Computed values

Within r²SCAN+rVV10, the TiO2(112) (I41/amd)/1L MoS2 interface (remark: it rests on a soft mode; an idealized interface; this method failed its lab check) is found to have an ion-relaxed inverse interfacial capacitance Ci⁻¹ of 13.9 m²/F and an EOT increase with ions allowed to relax of 4.8 Å.
Within r²SCAN+rVV10, P4mm BaTiO3(110), distorted by relaxation, on monolayer MoSe2 (remark: it rests on a soft mode; an idealized interface; this method failed its lab check) is found to have an ion-relaxed inverse interfacial capacitance Ci⁻¹ of 7.6 m²/F and an EOT increase with ions allowed to relax of 2.6 Å.
the MgO(100)/Fe(100) interface was studied in r²SCAN+rVV10 (remark: an idealized interface; this method failed its lab check), where its ion-relaxed inverse interfacial capacitance Ci⁻¹ equals -0.4 m²/F and its EOT increase with ions allowed to relax equals -0.1 Å.
Within r²SCAN+rVV10, the rhombohedral LaAlO3(01-12)/Nb(100) interface, which rearranged (remark: an idealized interface; this method failed its lab check) is found to have an ion-relaxed inverse interfacial capacitance Ci⁻¹ of 0.5 m²/F and an EOT increase with ions allowed to relax of 0.2 Å.
Within r²SCAN+rVV10, Pnma LaYO3(100) on Fm-3m Au(110) (remark: an idealized interface; this method failed its lab check) is found to have an ion-relaxed inverse interfacial capacitance Ci⁻¹ of 1.0 m²/F and an EOT increase with ions allowed to relax of 0.3 Å.
Within r²SCAN+rVV10, the CaZrO3(010)/Al(100) interface (remark: it rests on a soft mode; an idealized interface; this method failed its lab check) is found to have an ion-relaxed inverse interfacial capacitance Ci⁻¹ of -1.4 m²/F and an EOT increase with ions allowed to relax of -0.5 Å.
Within r²SCAN+rVV10, the LaOF(001)/SrRuO3(010) interface (remark: an idealized interface; this method failed its lab check) is found to have an ion-relaxed inverse interfacial capacitance Ci⁻¹ of -0.3 m²/F and an EOT increase with ions allowed to relax of -0.1 Å.
the BaF2(110)/TiN(100) interface was studied in r²SCAN+rVV10 (remark: an idealized interface; this method failed its lab check), where its ion-relaxed inverse interfacial capacitance Ci⁻¹ equals -1.2 m²/F and its EOT increase with ions allowed to relax equals -0.4 Å.
the hexagonal BN(0001)/NiSi2(111) interface was studied in r²SCAN+rVV10 (remark: an idealized interface; this method failed its lab check), where its ion-relaxed inverse interfacial capacitance Ci⁻¹ equals 3.3 m²/F and its EOT increase with ions allowed to relax equals 1.1 Å.
the Si2CN4(100)/Nb(100) interface was studied in r²SCAN+rVV10 (remark: an idealized interface; this method failed its lab check), where its ion-relaxed inverse interfacial capacitance Ci⁻¹ equals -1.8 m²/F and its EOT increase with ions allowed to relax equals -0.6 Å.
the Mg(OH)2(0001)/Ir(111) interface was studied in r²SCAN+rVV10 (remark: carriers leaked into the film; an idealized interface; this method failed its lab check), where its ion-relaxed inverse interfacial capacitance Ci⁻¹ equals -3.4 m²/F and its EOT increase with ions allowed to relax equals -1.2 Å.
the cubic ZrO2(110) (distorted by relaxation)/RuAl(110) interface was studied in r²SCAN+rVV10 (remark: it rests on a soft mode; an idealized interface; this method failed its lab check), where its ion-relaxed inverse interfacial capacitance Ci⁻¹ equals 0.8 m²/F and its EOT increase with ions allowed to relax equals 0.3 Å.